Simulation summary

Task: estimate the optB86b-vdW on r2SCAN geometries result for W(Ti) in Ti2N (dititanium nitride) [P42/mnm] (chemical-potential range limited by precipitation of the pure elements or by vacancies forming spontaneously, without other compounds as competing phases) (remark: not checked against measurements).
Answer: solution energy (Ti-rich, W from bulk W) 1.46 eV and solution energy (N-rich, W from bulk W) -0.72 eV

Q: What does r2SCAN+rVV10 + harmonic transition-state theory on rescaled r2SCAN geometries and vibrations give for fluorine interstitial migration in Al3Ru2 [I4/mmm] (fastest direction, in the (001) plane, at 1 bar F2, assuming a dilute solution and no compound formation) (remark: not checked against measurements; the barrier differs much at the rougher settings that chose the path; beyond the dilute limit, so only a formal value)?
A: The log10 of the permeability in atoms/(m s) (100 °C) is 14.1, the log10 of the permeability in atoms/(m s) (400 °C) is 15.8 and the log10 of the permeability in atoms/(m s) (800 °C) is 16.7.

Task: estimate the DD-PBE0 result for nitrogen substituting for oxygen in amorphous indium zinc oxide with In:Zn = 1:3 (where the host O atom was bonded to Zn at 1.93, 1.96 and 2.19 Å and to In at 2.17 Å) (remark: a learned potential made the glass; not checked against measurements, and a related check on crystals missed; one site in one model).
Answer: reaction energy of filling the O vacancy (negative if favourable) (from ½N2, charge 0 when empty and -1 when filled, Fermi level at the conduction band minimum) -0.14 eV and reaction energy of filling the O vacancy (negative if favourable) (from ½N2, charge +2 when empty and -1 when filled, Fermi level at the conduction band minimum) -0.05 eV

Task: estimate the PBEsol ΔSCF on r2SCAN+rVV10 geometries result for a Hf atom (in Cl3Hf; bonded to 3 Cl, and to 2 N of the surface) of the adsorbed product of the step N-H* + HfCl4 → N-HfCl3* + HCl on (10-10) surface of AlN with one NH2 group bound to each outermost aluminum atom and one hydrogen atom to each outermost nitrogen atom (adsorbed at an areal density of 1.08/nm²) (remark: its lab check passed, but had no case like this; its calibration, in a metal, may not carry over; the product may have lower forms; less sure for a transition metal in a compound).
Answer: core-level Hf 4f7/2 binding energy (from the vacuum level of the adsorbate-free surface, calibrated to one measured line) 20.16 eV